Calculated properties

Task: estimate the optB88-vdW//rev-vdW-DF2 result for cleavage of oxygen from surface-bound MoO2I, with MoOI and O both staying adsorbed, on tetragonal MoSi2(112) terminated by silicon (remark: the same calculation in rev-vdW-DF2 missed its lab check; the surface itself rearranges; only an estimate, as no saddle converged).
Answer: intrinsic activation energy of the surface step, from the adsorbed reactant 0.63 eV

Task: estimate the optB88-vdW//rev-vdW-DF2 result for SiClI* → SiI* + Cl* on the Si-terminated CoSi2(111) surface (remark: the same calculation in rev-vdW-DF2 missed its lab check).
Answer: intrinsic activation energy of the surface step, from the adsorbed reactant 0.67 eV

Task: estimate the RPBE//rev-vdW-DF2 result for the reaction Ru(chd)(CO)3* → Ru(CO)3* + chd* on Ru(0001) precovered with 1.3 chd per nm² (1.59 nm² cell, chd: 1,3-cyclohexadiene) (remark: the search may have missed a lower arrangement of the layer).
Answer: intrinsic activation energy of the surface step, from the adsorbed reactant 1.59 eV and TS energy vs. gas-phase reactant 0.75 eV

Q: What does optB88-vdW//rev-vdW-DF2 give for CH2C(O)O* → CH2* + CO2* on Co(0001) (remark: the same calculation in rev-vdW-DF2 missed its lab check)?
A: The intrinsic activation energy of the surface step, from the adsorbed reactant is 0.73 eV.

Q: What does r2SCAN+rVV10//rev-vdW-DF2 give for the reaction chain-C6* → CCCCC* + C* on Ir(211) (chain-C6: a chain of bare carbon atoms) (remark: the same calculation in rev-vdW-DF2 missed its lab check; a much lower path may exist)?
A: The intrinsic activation energy of the surface step, from the adsorbed reactant is 1.45 eV.

Task: estimate the rev-vdW-DF2 result for the decomposition of surface-bound CH3C(CH3)OH to surface-bound CH3C(CH2)OH and hydrogen adatom on Rh(111) (remark: this method missed its lab check).
Answer: intrinsic activation energy of the surface step, from the adsorbed reactant 0.52 eV

Task: estimate the optB88-vdW//rev-vdW-DF2 result for the reaction W(C2H5)* → W* + C2H5* on W(110) (remark: the same calculation in rev-vdW-DF2 missed its lab check).
Answer: intrinsic activation energy of the surface step, from the adsorbed reactant 0.33 eV

Task: estimate the rev-vdW-DF2 result for the reaction CH2* → CH* + H* on Si-terminated PtSi(011) (axes b < a < c) (remark: this method missed its lab check).
Answer: intrinsic activation energy of the surface step, from the adsorbed reactant 1.82 eV

Q: What does rev-vdW-DF2 give for the reaction SiHN(CH3)2* → N(CH3)2* + SiH* on Mo(111) (remark: this method missed its lab check)?
A: The intrinsic activation energy of the surface step, from the adsorbed reactant is 0.49 eV.

Q: What does RPBE//rev-vdW-DF2 give for the reaction CH3C(CH)CH2* → CH3C(CH)CH* + H* on Al/Rh-terminated RhAl(110)?
A: The intrinsic activation energy of the surface step, from the adsorbed reactant is 0.65 eV.

Q: What does r2SCAN+rVV10//rev-vdW-DF2 give for SiClF* → SiF* + Cl* on the Si-terminated NbSi2(10-12) surface (remark: the same calculation in rev-vdW-DF2 missed its lab check)?
A: The intrinsic activation energy of the surface step, from the adsorbed reactant is 0.27 eV.

Q: What does rev-vdW-DF2 give for bond scission in CH3NH* to give CH3* and NH* on a β-Mo2N(001) slab terminated by Mo and N atoms (remark: this method missed its lab check)?
A: The intrinsic activation energy of the surface step, from the adsorbed reactant is 1.54 eV.